With BEEF-vdW, we obtain for a platinum dopant on a palladium site (next to 2 Ge and 9 Pd) in Pd₅Ge (#12) (site fraction 1/30) a density of states within about 0.4 eV of the Fermi level of 0.718 states/eV per atom.
Calculations on a neutral oxygen interstitial defect in Ag₁₄InSn (#123) (relative to the pure elements, supercell of 32 atoms) with GGA-PBEsol yield a formation energy of 0.0 eV.